Computed values

Nb2VTiO8 (Immm) / AM05 (remark: doubtful: it includes the strain energy of another functional's geometry) / energy of mixing from VNbO4 and TiNbO4 in the Cmm2 structure: -4.305 meV/atom